Simulation summary

Crystal, Space group, Theory, Remark, Enthalpy of formation [eV/atom], observed
Ni5Si, Pmmn, MS-PBEl, doubtful: it includes the strain energy of another functional's geometry, -0.27, -
β-Sr2SiO4, P21/c, r2SCAN+D3(BJ), doubtful: it includes the strain energy of another functional's geometry, -3.39, "formation enthalpy -2329 kJ/mol, or -3.448 eV/atom (monoclinic)"
cubic AlH6LiRb2, Fm-3m, LDA, doubtful: it includes the strain energy of another functional's geometry, -0.47, -
orthorhombic Al5CuRh6, Cmmm, r²SCAN, -, -1.01, -
tetragonal MoNiTi4, P4/mmm, WC, doubtful: it includes the strain energy of another functional's geometry, -0.15, -
orthorhombic CaGe5Pt2SiSr, Amm2, r2SCAN-L, doubtful: it includes the strain energy of another functional's geometry, -0.56, -
orthorhombic Ge6Mo5Si6W, Amm2, GGA-PBEsol, -, -0.37, -
hexagonal IrScY, P-62m, GGA-PBEsol, -, -0.73, -